First-principles data

r2SCAN meta-GGA run on BaH(OH) (Pnma, No. 62), (210)-oriented surface finished: surface energy σ = 0.42 J/m^2
r2SCAN meta-GGA run on ScNiCu (Pnma, No. 62) finished: electrical resistivity at 300 K = 22.9 μΩ·cm
r2SCAN meta-GGA run on WO3 (P21/c) finished: formation energy per atom = -2.32 eV atom⁻¹ [experiment: WO3 (monoclinic, P21/c): formation enthalpy = -842.7 kJ/mol, or -2.184 eV/atom (298 K)]
DFT (PBEsol) run on Sc₅In (Cmcm, No. 63) finished: K0 = 63 GPa
r2SCAN meta-GGA run on Sc₆FeSb₂ (P6̄2m, No. 189) finished: formation energy per atom = -0.61 eV atom⁻¹
r2SCAN meta-GGA run on AuIn₃O₆(110) (P1̄, No. 2) finished: E_vac − E_VBM = 6.53 eV
r2SCAN+rVV10 run on ordered Mg₀.₂₅Cd₀.₇₅S (I4̄2m, No. 121), temperature: 300 finished: lattice thermal conductivity along [001] at 300 K obtained by solving the BTE with r2SCAN force constants = 6.74 W m⁻¹ K⁻¹
r2SCAN+U run on Lu₃CuO₆ (P1̄, No. 2) finished: MFP above which phonons contribute half of κL at 300 K from the Boltzmann transport equation with r²SCAN+U = 102.3 nm, orientation-averaged κph at 300 K with all elements monoisotopic (Boltzmann transport, r2SCAN with a Hubbard U correction) = 7.67 W m⁻¹ K⁻¹, four-phonon contribution to the total scattering rate of heat-carrying phonons at 300 K (BTE, r2SCAN+U) = 6.0 %, r2SCAN+U isotope effect P = κ_pure/κ_nat − 1 on the lattice thermal conductivity at 300 K = 0.11 %